First-principles data

reaction Ti(N(CH3)2)(NH3)(Cp)* → Ti(N(CH3)2)(Cp)* + NH3* on N/Ti-terminated TiN(100) by rev-vdW-DF2 => transition-state Ti–N bond length for the bond being broken 2.75 Å, TS imaginary mode frequency with a frozen slab (absolute value) 53 cm-1, net Bader charge on the adsorbate in the activated complex 0.10 e, ΔE_ZPE‡ for the forward reaction -0.02 eV
reaction Ti(N(CH3)2)2Cl2* → Ti(N(CH3)2)Cl2* + N(CH3)2* on Al-terminated Al3Ti(110) precovered with 2.9 N(CH3)2 per nm², slab cell with a surface area of 1.4 nm² by rev-vdW-DF2 (remark: the layer rearranges into a higher form than its reference, and a lower one may exist) => transition-state Ti–N bond length for the bond being broken 2.93 Å, TS imaginary mode frequency with a frozen slab (absolute value) 50 cm-1, ΔE_ZPE‡ for the forward reaction 0.02 eV